Q: What does ωB97M-V/C-PCM//B3LYP-D4 give for the cleavage of the Sn–O bond by HCl in water for the Sn(OH)-OSnOH cluster model of SnO (3 additional explicit water molecules, 1 M preassociated etchant, incoming ligand binds to the metal first) (remark: this method missed its lab check; includes the metal's uptake of water; the metal may hold too few waters; forms with a further bridge, which can be much lower, were left out)?
A: The Gibbs energy of the reactant complex relative to the separated reactants (25 °C) is -138.1 kJ/mol, the Gibbs energy of the first transition state relative to the separated reactants (Sn-Cl forms, Sn-O breaks and H transfer, 25 °C) is -143.3 kJ/mol, the Gibbs energy of the intermediate relative to the separated reactants (with the bond whole and a new group other than water on the metal, 25 °C) is -139.8 kJ/mol and the Gibbs energy of the product complex relative to the separated reactants (25 °C) is -131.7 kJ/mol.

Q: What does PBE0-D3(BJ)/SMD//B3LYP-D4 give for the breaking of the silicon–silicon bond in Si(OH)3-Si(SiH3)(GeH3)2 (a molecular model of SiGe) by the HF2⁻ ion in water (with 3 extra explicit water molecules and 1 M etchant, via an associative route) (remark: this method missed its lab check)?
A: The Gibbs energy of the reactant complex relative to the separated reactants (25 °C) is 1.1 kJ/mol, the Gibbs energy of the first transition state relative to the separated reactants (Si-F forms, 25 °C) is 56.7 kJ/mol, the Gibbs energy of the first intermediate relative to the separated reactants (adduct, 25 °C) is 31.9 kJ/mol, the Gibbs energy of the second transition state relative to the separated reactants (Si-Si breaks, 25 °C) is 39.4 kJ/mol, the Gibbs energy of the second intermediate relative to the separated reactants (with the bond broken and a new group on the center, 25 °C) is 6.7 kJ/mol and the Gibbs energy of the third transition state relative to the separated reactants (H transfer, 25 °C) is 13.1 kJ/mol.

Task: estimate the ωB97M-V/C-PCM//B3LYP-D4 result for Ga–N bond oxidation in GaCl2(H2O)-NH2 (GaN cluster model) by aqueous Br2 (stepwise oxidative pathway, 1 M etchant, 3 added explicit waters) (remark: this method missed its lab check; includes the metal's uptake of water; the metal may hold too few waters).
Answer: Gibbs energy of the reactant complex relative to the separated reactants (25 °C) 22.5 kJ/mol, Gibbs energy of the first intermediate relative to the separated reactants (with the bond whole and no new group other than water on the metal, 25 °C) 42.1 kJ/mol, Gibbs energy of the second intermediate relative to the separated reactants (with the bond whole and no new group other than water on the metal after the oxidant has split, 25 °C) 12.0 kJ/mol, Gibbs energy of the third transition state relative to the separated reactants (Ga-Br forms, 25 °C) 33.0 kJ/mol, Gibbs energy of the third intermediate relative to the separated reactants (with the bond whole and a new group other than water on the metal after the oxidant has split, 25 °C) 19.3 kJ/mol and Gibbs energy of the product complex relative to the separated reactants (25 °C) 14.0 kJ/mol

Q: What does LC-ωPBE-D3(BJ)/SMD//B3LYP-D4 give for the cleavage of the Sn–O bond by HF in water for the Sn(OH)3-OSn(OH)3 cluster model of SnO2 (pathway with the entering group first bound to the metal, at 1 M etchant with 6 more explicit waters) (remark: this method missed its lab check; includes the metal's uptake of water; the metal may hold too few waters; forms with a further bridge, which can be much lower, were left out)?
A: The Gibbs energy of the reactant complex relative to the separated reactants (25 °C) is -113.7 kJ/mol, the Gibbs energy of the first transition state relative to the separated reactants (Sn-F forms and 2 H transfers, 25 °C) is -70.8 kJ/mol, the Gibbs energy of the first intermediate relative to the separated reactants (with the bond whole and a new group other than water on the metal, 25 °C) is -138.7 kJ/mol, the Gibbs energy of the second intermediate relative to the separated reactants (with the bond whole and a new group other than water on the metal, 25 °C) is -84.8 kJ/mol and the Gibbs energy of the product complex relative to the separated reactants (25 °C) is -115.5 kJ/mol.

Task: estimate the r2SCAN-D4/SMD//B3LYP-D4 result for the aqueous cleavage of the Ge-Si bond of Ge(SiH3)(OH)2-SiH3 (a cluster model of SiGe) by HF (no further explicit waters, etchant at 1 mol/L, direct path with no adduct) (remark: this method missed its lab check).
Answer: Gibbs energy of the reactant complex relative to the separated reactants (25 °C) -5.7 kJ/mol, Gibbs energy of the transition state relative to the separated reactants (Ge-F forms, Ge-Si breaks and H transfer, 25 °C) 153.6 kJ/mol and Gibbs energy of the product complex relative to the separated reactants (25 °C) -47.9 kJ/mol

Task: estimate the LC-ωPBE-D3(BJ)/SMD//B3LYP-D4 result for Ge-O bond breaking in the cluster Ge(GeH3)2(OH)-OGeH3, modelling the native oxide of germanium, by OH⁻ in aqueous solution (with 3 extra explicit water molecules and 1 M etchant, via an associative route) (remark: this method missed its lab check).
Answer: Gibbs energy of the reactant complex relative to the separated reactants (25 °C) 16.8 kJ/mol, Gibbs energy of the first transition state relative to the separated reactants (Ge-O forms and H transfer, 25 °C) 44.9 kJ/mol, Gibbs energy of the intermediate relative to the separated reactants (adduct, 25 °C) 31.3 kJ/mol, Gibbs energy of the second transition state relative to the separated reactants (Ge-O breaks, 25 °C) 36.4 kJ/mol and Gibbs energy of the product complex relative to the separated reactants (25 °C) 18.0 kJ/mol

Task: estimate the r2SCAN-D4/SMD//B3LYP-D4 result for the cleavage of the Mo–O bond by HF in water for the MoO2(OH)-OMoO2OH cluster model of MoO3 (no added explicit waters, c(etchant) = 1 mol dm⁻³, path starting with coordination of the new group to the metal) (remark: this method missed its lab check; includes the metal's uptake of water; the metal may hold too few waters; forms with a further bridge, which can be much lower, were left out).
Answer: Gibbs energy of the reactant complex relative to the separated reactants (25 °C) 5.7 kJ/mol, Gibbs energy of the first transition state relative to the separated reactants (Mo-F forms and H transfer, 25 °C) 24.2 kJ/mol, Gibbs energy of the intermediate relative to the separated reactants (with the bond whole and a new group other than water on the metal, 25 °C) -24.3 kJ/mol, Gibbs energy of the second transition state relative to the separated reactants (Mo-O breaks, 25 °C) 11.2 kJ/mol and Gibbs energy of the product complex relative to the separated reactants (25 °C) 4.4 kJ/mol

Task: estimate the PBE0-D3(BJ)/SMD//B3LYP-D4 result for the aqueous cleavage of the Ge-Ge bond of GeH(OH)2-GeH3 (a cluster model of germanium) by HF with H3O⁺ (associative mechanism, 3 additional explicit waters, preformed etchant complex at 1 mol/L) (remark: this method missed its lab check).
Answer: Gibbs energy of the reactant complex relative to the separated reactants (25 °C) 5.1 kJ/mol, Gibbs energy of the first intermediate relative to the separated reactants (adduct, 25 °C) 68.7 kJ/mol, Gibbs energy of the second transition state relative to the separated reactants (Ge-Ge breaks, 25 °C) 158.8 kJ/mol, Gibbs energy of the second intermediate relative to the separated reactants (with the bond broken and a new group on the center, 25 °C) 148.7 kJ/mol, Gibbs energy of the third transition state relative to the separated reactants (2 H transfers, 25 °C) 144.7 kJ/mol and Gibbs energy of the product complex relative to the separated reactants (25 °C) 13.9 kJ/mol

Q: What does ωB97M-V/C-PCM//B3LYP-D4 give for the aqueous cleavage of the In-O bond of In(OH)2(H2O)-OSn(OH)3 (a cluster model of an oxide of In, Ga, Zn or Sn, such as IGZO or ITO) by water (pure-water hydrolysis, 3 explicit water molecules added) (remark: this method missed its lab check; includes the metal's uptake of water; the metal may hold too few waters; forms with a further bridge, which can be much lower, were left out)?
A: The Gibbs energy of the reactant complex relative to the separated reactants (25 °C) is -101.5 kJ/mol, the Gibbs energy of the transition state relative to the separated reactants (In-O breaks, 25 °C) is -59.8 kJ/mol and the Gibbs energy of the product complex relative to the separated reactants (25 °C) is -80.8 kJ/mol.

Q: What does PBE0-D3(BJ)/SMD//B3LYP-D4 give for the aqueous cleavage of the Si-Ge bond of Si(OH)2-Ge on an edge of a ten-atom cage cut from silicon and capped with H, as on a (100) face, with Si elsewhere (a cluster model of SiGe) by HF2⁻ (with 3 extra explicit water molecules and 1 M etchant, via an associative route) (remark: this method missed its lab check)?
A: The Gibbs energy of the reactant complex relative to the separated reactants (25 °C) is 8.4 kJ/mol, the Gibbs energy of the first transition state relative to the separated reactants (Si-F forms, 25 °C) is 46.0 kJ/mol, the Gibbs energy of the first intermediate relative to the separated reactants (adduct, 25 °C) is 25.0 kJ/mol, the Gibbs energy of the second transition state relative to the separated reactants (Si-Ge breaks, 25 °C) is 30.1 kJ/mol, the Gibbs energy of the second intermediate relative to the separated reactants (with the bond broken and a new group on the center, 25 °C) is 8.6 kJ/mol and the Gibbs energy of the third transition state relative to the separated reactants (H transfer, 25 °C) is 21.6 kJ/mol.

Q: What does ωB97M-V/SMD//B3LYP-D4 give for the aqueous cleavage of the Si-Si bond of SiH-Si at a corner of a ten-atom cage cut from silicon and capped with H, as on a (111) face (a cluster model of silicon) by water (helped by H3PO4) (with 3 extra explicit water molecules and 1 M etchant, via an associative route) (remark: this method missed its lab check)?
A: The Gibbs energy of the reactant complex relative to the separated reactants (25 °C) is 27.8 kJ/mol, the Gibbs energy of the first transition state relative to the separated reactants (Si-O forms and H transfer, 25 °C) is 158.6 kJ/mol, the Gibbs energy of the first intermediate relative to the separated reactants (adduct, 25 °C) is 144.3 kJ/mol, the Gibbs energy of the second intermediate relative to the separated reactants (with the bond broken and a new group on the center, 25 °C) is 136.8 kJ/mol and the Gibbs energy of the product complex relative to the separated reactants (25 °C) is -11.1 kJ/mol.

Task: estimate the ωB97M-V/C-PCM//B3LYP-D4 result for the aqueous cleavage of the Hf-O bond of HfF3-OHf(OH)3 (a cluster model of HfO2) by acid hydrolysis with H3O⁺ (3 further explicit waters, etchant at 1 mol/L, hydrolysis) (remark: this method missed its lab check; includes the metal's uptake of water; the metal may hold too few waters; forms with a further bridge, which can be much lower, were left out).
Answer: Gibbs energy of the reactant complex relative to the separated reactants (25 °C) -191.1 kJ/mol, Gibbs energy of the transition state relative to the separated reactants (Hf-O breaks, 25 °C) -112.2 kJ/mol and Gibbs energy of the product complex relative to the separated reactants (25 °C) -137.6 kJ/mol

Q: What does r2SCAN-D4/SMD//B3LYP-D4 give for the reaction of the HF2⁻ anion with SiF3–NHBH2 (model compound for SiBN) that cleaves the Si–N linkage in water (with 3 extra explicit water molecules and 1 M etchant, via an associative route) (remark: this method missed its lab check)?
A: The Gibbs energy of the reactant complex relative to the separated reactants (25 °C) is 18.5 kJ/mol, the Gibbs energy of the first intermediate relative to the separated reactants (adduct, 25 °C) is -24.7 kJ/mol, the Gibbs energy of the second intermediate relative to the separated reactants (adduct, 25 °C) is 23.7 kJ/mol and the Gibbs energy of the product complex relative to the separated reactants (25 °C) is -100.1 kJ/mol.

Q: What does LC-ωPBE-D3(BJ)/SMD//B3LYP-D4 give for H3PO4-mediated aqueous cleavage of the Hf-O bond, doped/mixed HfO2 cluster model Hf(OH)3-OY(OH)2(H2O) (pathway with the entering group first bound to the metal, at 1 M etchant with 3 more explicit waters) (remark: this method missed its lab check; includes the metal's uptake of water; the metal may hold too few waters; forms with a further bridge, which can be much lower, were left out)?
A: The Gibbs energy of the reactant complex relative to the separated reactants (25 °C) is -159.9 kJ/mol, the Gibbs energy of the first transition state relative to the separated reactants (Hf-O forms, 25 °C) is -130.8 kJ/mol, the Gibbs energy of the first intermediate relative to the separated reactants (with the bond whole and a new group other than water on the metal, 25 °C) is -192.4 kJ/mol, the Gibbs energy of the second intermediate relative to the separated reactants (with the bond whole and a new group other than water on the metal, 25 °C) is -166.2 kJ/mol, the Gibbs energy of the third transition state relative to the separated reactants (Hf-O breaks, 25 °C) is -152.3 kJ/mol and the Gibbs energy of the product complex relative to the separated reactants (25 °C) is -162.1 kJ/mol.

Task: estimate the ωB97M-V/SMD//B3LYP-D4 result for aqueous-phase Ga–N bond scission by HF + H3O⁺ in the GaN model cluster GaCl2(H2O)-NHGa(OH)2(H2O) (3 additional explicit water molecules, 1 M preassociated etchant, incoming ligand binds to the metal first) (remark: this method missed its lab check; includes the metal's uptake of water; the metal may hold too few waters; forms with a further bridge, which can be much lower, were left out).
Answer: Gibbs energy of the reactant complex relative to the separated reactants (25 °C) -43.7 kJ/mol, Gibbs energy of the first transition state relative to the separated reactants (Ga-F forms, 25 °C) -31.9 kJ/mol, Gibbs energy of the intermediate relative to the separated reactants (with the bond whole and a new group other than water on the metal, 25 °C) -47.9 kJ/mol, Gibbs energy of the second transition state relative to the separated reactants (Ga-N breaks, 25 °C) 15.7 kJ/mol and Gibbs energy of the product complex relative to the separated reactants (25 °C) -75.0 kJ/mol

Q: What does r2SCAN-D4/SMD//B3LYP-D4 give for Si(OH)3-F + H3O⁺(aq) (acid hydrolysis, Si–F cleavage) (no additional explicit waters, 1 M etchant, associative pathway) (remark: this method missed its lab check; with so few waters the separated reactants lie too high, so the etchant seems too reactive)?
A: The Gibbs energy of the reactant complex relative to the separated reactants (25 °C) is 0.2 kJ/mol, the Gibbs energy of the first transition state relative to the separated reactants (Si-O forms and H transfer, 25 °C) is 51.7 kJ/mol, the Gibbs energy of the intermediate relative to the separated reactants (adduct, 25 °C) is 28.1 kJ/mol, the Gibbs energy of the second transition state relative to the separated reactants (Si-F breaks and H transfer, 25 °C) is 133.5 kJ/mol and the Gibbs energy of the product complex relative to the separated reactants (25 °C) is 84.4 kJ/mol.

Task: estimate the ωB97M-V/C-PCM//B3LYP-D4 result for F⁻ attack on a Si(GeH3)(OH)F-GeH3 cluster representing SiGe with Si–Ge bond rupture in aqueous medium (with 3 extra explicit water molecules and 1 M etchant, via an associative route) (remark: this method missed its lab check).
Answer: Gibbs energy of the reactant complex relative to the separated reactants (25 °C) 17.6 kJ/mol, Gibbs energy of the first intermediate relative to the separated reactants (adduct, 25 °C) -7.3 kJ/mol, Gibbs energy of the second transition state relative to the separated reactants (Si-Ge breaks, 25 °C) 15.1 kJ/mol, Gibbs energy of the second intermediate relative to the separated reactants (with the bond broken and a new group on the center, 25 °C) 2.8 kJ/mol, Gibbs energy of the third transition state relative to the separated reactants (H transfer, 25 °C) 5.4 kJ/mol and Gibbs energy of the product complex relative to the separated reactants (25 °C) -98.9 kJ/mol

Task: estimate the ωB97M-V/SMD//B3LYP-D4 result for the reaction SiH(SiH3)F-SiH3 + NH2O⁻ (Si-Si cleavage, aqueous, Si cluster model) (with 3 extra explicit water molecules and 1 M etchant, via an associative route) (remark: this method missed its lab check).
Answer: Gibbs energy of the reactant complex relative to the separated reactants (25 °C) 20.6 kJ/mol, Gibbs energy of the first intermediate relative to the separated reactants (adduct, 25 °C) -40.9 kJ/mol, Gibbs energy of the second intermediate relative to the separated reactants (with the bond broken and a new group on the center, 25 °C) 2.4 kJ/mol, Gibbs energy of the third transition state relative to the separated reactants (Si-O forms, 25 °C) 12.2 kJ/mol, Gibbs energy of the third intermediate relative to the separated reactants (with the bond broken and a new group on the center, 25 °C) 12.0 kJ/mol and Gibbs energy of the product complex relative to the separated reactants (25 °C) -140.5 kJ/mol

Task: estimate the ωB97M-V/C-PCM//B3LYP-D4 result for the reaction of the OH⁻ anion with WO2(OH)–OWO2OH (model compound for WO3) that cleaves the W–O linkage in water (1 further explicit water, etchant at 1 mol/L, hydrolysis) (remark: this method missed its lab check; includes the metal's uptake of water; the metal may hold too few waters; with so few waters the separated reactants lie too high, so the etchant seems too reactive; forms with a further bridge, which can be much lower, were left out).
Answer: Gibbs energy of the reactant complex relative to the separated reactants (25 °C) -180.7 kJ/mol

Task: estimate the LC-ωPBE-D3(BJ)/SMD//B3LYP-D4 result for the aqueous cleavage of the Si-N bond of Si(OH)3-N(CH3)SiH3 (a cluster model of SiCN) by H3PO4 (3 further explicit waters, etchant at 1 mol/L, associative path) (remark: this method missed its lab check).
Answer: Gibbs energy of the reactant complex relative to the separated reactants (25 °C) 9.6 kJ/mol, Gibbs energy of the first transition state relative to the separated reactants (Si-O forms, 25 °C) 32.9 kJ/mol, Gibbs energy of the intermediate relative to the separated reactants (adduct, 25 °C) -2.2 kJ/mol and Gibbs energy of the product complex relative to the separated reactants (25 °C) -54.7 kJ/mol

Task: estimate the PBE0-D3(BJ)/SMD//B3LYP-D4 result for the reaction of the HF2⁻ anion with ScF2(H2O)–NHSc(OH)2(H2O) (model compound for ScN) that cleaves the Sc–N linkage in water (pathway with the entering group first bound to the metal, at 1 M etchant with 3 more explicit waters) (remark: this method missed its lab check; includes the metal's uptake of water; the metal may hold too few waters; forms with a further bridge, which can be much lower, were left out).
Answer: Gibbs energy of the reactant complex relative to the separated reactants (25 °C) -68.3 kJ/mol, Gibbs energy of the first transition state relative to the separated reactants (Sc-F forms, 25 °C) -40.1 kJ/mol, Gibbs energy of the first intermediate relative to the separated reactants (with the bond whole and a new group other than water on the metal, 25 °C) -94.4 kJ/mol, Gibbs energy of the second transition state relative to the separated reactants (Sc-F forms, 25 °C) -66.5 kJ/mol, Gibbs energy of the second intermediate relative to the separated reactants (with the bond whole and a new group other than water on the metal, 25 °C) -108.0 kJ/mol and Gibbs energy of the third transition state relative to the separated reactants (Sc-N breaks and H transfer, 25 °C) -72.3 kJ/mol

Q: What does ωB97M-V/C-PCM//B3LYP-D4 give for the aqueous cleavage of the Si-O bond of Si(OSiH3)3-OSiH3 (a cluster model of SiO2) by water (helped by NH3) (3 further explicit waters, etchant at 1 mol/L, associative path) (remark: this method missed its lab check)?
A: The Gibbs energy of the reactant complex relative to the separated reactants (25 °C) is 39.4 kJ/mol, the Gibbs energy of the first transition state relative to the separated reactants (Si-O forms and H transfer, 25 °C) is 74.1 kJ/mol, the Gibbs energy of the intermediate relative to the separated reactants (adduct, 25 °C) is 38.7 kJ/mol, the Gibbs energy of the second transition state relative to the separated reactants (Si-O breaks, 25 °C) is 76.3 kJ/mol and the Gibbs energy of the product complex relative to the separated reactants (25 °C) is 25.1 kJ/mol.

Task: estimate the r2SCAN-D4/SMD//B3LYP-D4 result for HF–H3PO4 mixed-etchant cleavage of the Si-O bond of Si(OH)2F-OH in aqueous solution (associative mechanism, 3 additional explicit waters, preformed etchant complex at 1 mol/L) (remark: this method missed its lab check).
Answer: Gibbs energy of the reactant complex relative to the separated reactants (25 °C) 15.3 kJ/mol, Gibbs energy of the first transition state relative to the separated reactants (Si-F forms and H transfer, 25 °C) 32.4 kJ/mol, Gibbs energy of the first intermediate relative to the separated reactants (adduct, 25 °C) 4.0 kJ/mol, Gibbs energy of the second intermediate relative to the separated reactants (adduct, 25 °C) 16.4 kJ/mol, Gibbs energy of the third intermediate relative to the separated reactants (adduct, 25 °C) 10.0 kJ/mol and Gibbs energy of the third transition state relative to the separated reactants (Si-O breaks, 25 °C) 19.5 kJ/mol

Task: estimate the ωB97M-V/C-PCM//B3LYP-D4 result for aqueous Si-N acid hydrolysis of Si(NH2)2(OH)-NHSiH3 (SiN cluster model) with H3O⁺ (with 2 extra explicit water molecules and 1 M etchant, via an associative route) (remark: this method missed its lab check).
Answer: Gibbs energy of the reactant complex relative to the separated reactants (25 °C) -38.1 kJ/mol, Gibbs energy of the first transition state relative to the separated reactants (Si-O forms, 25 °C) -20.2 kJ/mol, Gibbs energy of the first intermediate relative to the separated reactants (adduct, 25 °C) -26.2 kJ/mol, Gibbs energy of the second transition state relative to the separated reactants (3 H transfers, 25 °C) -12.9 kJ/mol, Gibbs energy of the second intermediate relative to the separated reactants (adduct, 25 °C) -79.6 kJ/mol and Gibbs energy of the third intermediate relative to the separated reactants (adduct, 25 °C) -50.7 kJ/mol

Task: estimate the ωB97M-V/SMD//B3LYP-D4 result for cleavage of the Si-Si linkage in the Si cluster model SiH3-SiH3 by aqueous F⁻ (with 4 extra explicit water molecules and 1 M etchant, via an associative route) (remark: this method missed its lab check).
Answer: Gibbs energy of the reactant complex relative to the separated reactants (25 °C) 27.6 kJ/mol, Gibbs energy of the first transition state relative to the separated reactants (Si-F forms, 25 °C) 62.1 kJ/mol, Gibbs energy of the first intermediate relative to the separated reactants (adduct, 25 °C) 49.7 kJ/mol, Gibbs energy of the second intermediate relative to the separated reactants (with the bond broken and a new group on the center, 25 °C) 75.1 kJ/mol, Gibbs energy of the third intermediate relative to the separated reactants (with the bond broken and a new group on the center, 25 °C) 75.3 kJ/mol and Gibbs energy of the fourth transition state relative to the separated reactants (H transfer, 25 °C) 77.4 kJ/mol

Q: What does LC-ωPBE-D3(BJ)/SMD//B3LYP-D4 give for the aqueous cleavage of the Si-N bond of SiF3-NHSiF3 (a cluster model of silicon nitride) by HF (3 further explicit waters, etchant at 1 mol/L, associative path) (remark: this method missed its lab check)?
A: The Gibbs energy of the reactant complex relative to the separated reactants (25 °C) is 23.4 kJ/mol, the Gibbs energy of the first transition state relative to the separated reactants (Si-F forms and 2 H transfers, 25 °C) is 27.7 kJ/mol, the Gibbs energy of the first intermediate relative to the separated reactants (adduct, 25 °C) is -23.4 kJ/mol, the Gibbs energy of the second transition state relative to the separated reactants (Si-O forms, 25 °C) is 10.9 kJ/mol, the Gibbs energy of the second intermediate relative to the separated reactants (adduct, 25 °C) is 6.7 kJ/mol and the Gibbs energy of the third intermediate relative to the separated reactants (adduct, 25 °C) is -38.6 kJ/mol.

Task: estimate the PBE0-D3(BJ)/SMD//B3LYP-D4 result for the aqueous cleavage of the Si-O bond of SiF3-OAl(OH)2(H2O) (a cluster model of a silicate of Al) by F⁻ (3 further explicit waters, etchant at 1 mol/L, associative path) (remark: this method missed its lab check; includes the metal's uptake of water; the metal may hold too few waters; forms with a further bridge, which can be much lower, were left out).
Answer: Gibbs energy of the reactant complex relative to the separated reactants (25 °C) -21.8 kJ/mol, Gibbs energy of the first transition state relative to the separated reactants (Si-F forms, 25 °C) -2.8 kJ/mol, Gibbs energy of the first intermediate relative to the separated reactants (adduct, 25 °C) -28.8 kJ/mol, Gibbs energy of the second transition state relative to the separated reactants (H transfer, 25 °C) -18.0 kJ/mol, Gibbs energy of the second intermediate relative to the separated reactants (adduct, 25 °C) -20.7 kJ/mol and Gibbs energy of the third transition state relative to the separated reactants (Si-O forms, 25 °C) -3.8 kJ/mol